tetragonal ZnRb3F7 in P4/mbm, tetragonal by DFT-r2SCAN -> magnetisation 0.12 T, spin polarisation at Fermi level -100 %
rhombohedral Rb7N12Cl in R-3, rhombohedral by DFT-r2SCAN -> magnetisation 0.17 T, spin polarisation at Fermi level 100 %
hexagonal CrTiP in P-62m, hexagonal by DFT-r2SCAN -> magnetisation 0.087 T, spin polarisation at Fermi level -59 %
orthorhombic AuPd14Mg in Amm2, orthorhombic by DFT-r2SCAN -> magnetisation 0.20 T, spin polarisation at Fermi level -64 %
monoclinic Ti3Te2Se2 in C2/m, monoclinic by DFT-r2SCAN -> magnetisation 0.072 T, spin polarisation at Fermi level -19 %
rhombohedral CoFe4 in R-3m, rhombohedral by DFT-r2SCAN -> magnetisation 2.50 T, spin polarisation at Fermi level -26 %
rhombohedral Np3URb3S8 in R-3m, rhombohedral by r2SCAN+rVV10 -> magnetisation 0.36 T
Fe2Rh3Si in Cmmm by DFT-r2SCAN -> magnetisation 1.21 T, spin polarisation at Fermi level -51 %
hexagonal CuLaP in P-6m2, hexagonal by DFT-r2SCAN -> magnetisation 0.12 T, spin polarisation at Fermi level -42 %
monoclinic Ac2CeK3Se6 in C2/m, monoclinic by r2SCAN+rVV10 -> magnetisation 0.029 T
Al2PuAmO6 in I-42m by r2SCAN+U -> magnetisation 1.21 T, spin polarisation at Fermi level 100 %
Ni6In2C in P4/mmm by DFT-r2SCAN -> magnetisation 0.11 T, spin polarisation at Fermi level -22 %